First-principles data

[PBEsol] Ti-Nb-Zn compound Ti4Nb4Zn (space group #139), (100) slab, 18.7 Å thick film: work function = 3.63 eV
[PBEsol] LuBiO4 (lutetium bismuth oxide) (space group #14) (remark: doubtful): mean electronic relative permittivity = 7.296, long-wavelength refractive index (mean over directions) = 2.701
[vdW-DF-cx] Ni3Ge2 (space group R-3m) (remark: doubtful: it includes the strain energy of another functional's geometry): formation energy = -0.33 eV/atom
[GW (G₀W₀@HSE06)] SbSeCl (space group P63mc): computed band gap = 1.88 eV
[SG4] Hg2ZnSe3 (mercury zinc selenide) (space group #156), Cl substituting for Se (Cl_{Se}) (next to 4 Hg), substituted fraction x = 1/12 (remark: doubtful): substitution energy = 0.08 eV
[GFN1-xTB (tight binding)] Ti2V2AlN3 (space group P63/mmc): bulk modulus = 153 GPa
[N12] Ca5MnSe6 (calcium manganese selenide) (space group #12), Br substituting for Se (Br_{Se}) (site 2 of 2), substituted fraction x = 1/18: net spin moment of the cell = 14 μB, largest spin moment on one atom = 4.191 μB
[r2SCAN] RbGd2CuS4 (rubidium gadolinium copper sulfide) (space group #63): largest spin moment on one atom = 6.988 μB